Simulation summary

With HSE06 on r2SCAN+rVV10 geometries, we obtain for Ruddlesden-Popper Sr3Hf2O7 ((001) film at +2% biaxial strain, space group Cmc21) (remark: not checked against measurements) a theoretical bandgap of 5.54 eV.
With HSE06 hybrid DFT, we obtain for O-deficient, Sr-doped monoclinic Hf0.75Zr0.25O2 (P21/c), 6.25% of cation sites holding Sr and 3.12% of O sites empty for charge neutrality (stress-free, Hf23Zr7Sr2O62 SQS supercell, one configuration) (remark: not checked against measurements) a theoretical bandgap (counting any defect levels) of 5.36 eV.
With DD-PBE0 on r2SCAN+rVV10 geometries, we obtain for rutile-structured TiO2 with Ti-site co-substitution of 1 Al and 1 V per 16-f.u. supercell (stress-free Cm structure, most stable atomic arrangement found) (remark: not checked against measurements) a theoretical bandgap of 2.78 eV.
Calculations on non-polar orthorhombic (Pbcn) HfO2 with Gd on 6.25% of the cation sites, Ti on 3.12% of the cation sites and compensating vacancies on 1.56% of the O sites (stress-free, one quasi-random Hf29Gd2TiO63 cell) with HSE06 on r2SCAN+rVV10 geometries (remark: not checked against measurements; 4f levels left out) yield a theoretical bandgap (counting any defect levels) of 4.94 eV.
Calculations on zincblende Al0.67Sc0.33N with 6.25% Ti and 2.08% charge-compensating vacancies on the cation sublattice (stress-free, Al28Sc16Ti3N48 SQS supercell, one configuration) with r2SCAN meta-GGA (remark: the same calculation in HSE06 missed its lab check) yield a theoretical bandgap (counting any defect levels) of 2.01 eV.
With HSE06 on r2SCAN+rVV10 geometries, we obtain for Pca2₁ ZrO2 with 3.12% Ca on cation sites, compensated by vacancies on 1.56% of O sites ((001) film, equibiaxial strain +3%, one SQS realization, cell contents Zr31CaO63) (remark: not checked against measurements) a theoretical bandgap (counting any defect levels) of 4.99 eV.
With HSE06 on r2SCAN+rVV10 geometries, we obtain for 6.25% Ce-substituted polar orthorhombic ZrO2 (Pca21) with layer-by-layer dopant filling of adjacent cation planes normal to b (unstressed, Zr30Ce2O64 simulation cell, uniform polarization switching through a tetragonal intermediate structure) a theoretical bandgap (at the transition state) of 4.18 eV.
With optB86b-vdW, we obtain for an antiparallel bilayer of CdI2-type CaCl2 on InSe in AbbA CbA stacking (sites labeled bottom to top, uppercase for anions and lowercase for cations, strained to the same lattice parameter) (remark: not checked against measurements) a theoretical bandgap of 1.53 eV.
With HSE06 on r2SCAN+rVV10 geometries, we obtain for tetragonal (P42/nmc) ZrO2 with Al on 6.25% of the cation sites and compensating vacancies on 1.56% of the O sites (clamped to the polar phase's (111) plane at +3% biaxial strain, in its own lowest orientation, one quasi-random Zr30Al2O63 cell) (remark: not checked against measurements; the tetragonal cell is distorted, and is tetragonal only on average) a theoretical bandgap (counting any defect levels) of 5.46 eV.
With r2SCAN+rVV10, we obtain for Li/Nb co-substituted wurtzite GaN with cation-site fractions of 4.17% Li and 4.17% Nb (stress-free, Ga44Li2Nb2N48 SQS supercell, one configuration) (remark: the same calculation in HSE06 missed its lab check) a theoretical bandgap (counting any defect levels) of 2.16 eV.
Calculations on P21/c HfO2 co-doped with 6.25% Y and 6.25% Sc on the cation sublattice, charge-compensated by vacancies on 3.12% of O sites (stress-free, Hf28Y2Sc2O62 SQS supercell, one configuration) with HSE06 hybrid DFT (remark: not checked against measurements) yield a theoretical bandgap (counting any defect levels) of 5.45 eV.
Calculations on α-PbO2-type GeO2 (stress-free, space group Pbcn) with HSE06 on r2SCAN+rVV10 geometries (remark: not checked against measurements; the α-PbO2-type cell's phonons weren't tested) yield a theoretical bandgap of 4.03 eV.